{"formula": "shorted Hf0.5Zr0.5O2-based FeCAP (Pca21 phase, (111) orientation) with Rh(111) electrodes", "case": "6 cation planes thick, ordered alloy, fcc Rh strained to fit the film, abrupt single-domain model, polarization counted from cubic fluorite, with 1/2 O removed and 1/2 F added for each outermost cation at its top interface, polarized away from the top interface", "xc": "TASK on r2SCAN+rVV10 geometries", "remark": "the same calculation in HSE06 missed its lab check", "electron SBH at the interface on the tail side of the polarization vector [eV]": 2.11, "electron Schottky barrier height with polarization pointing toward the interface [eV]": 2.57, "hole Schottky barrier height with polarization pointing away from the interface [eV]": 3.19, "φ_Bp at the interface where P points from the film into the electrode [eV]": 2.72}